| compound | case | functional | shortest B(adsorbate)–B(surface) bond length [Å] | d_max(Cl-B) within the adsorbate [Å] |
|---|---|---|---|---|
| BCl₂* on B-precovered Mo(110), 23.2 B nm⁻² | supercell area of 1.12 nm² | rev-vdW-DF2 | 1.73 | 1.77 |